First-principles data

Formula & Space group & System & Functional & Energy of formation [eV] \\
\hline
YGa$_{6}$Al & P4/mmm, #123 & neutral Al vacancy, 64-atom simulation cell, with respect to the elemental phases & PBEsol & 0.31 \\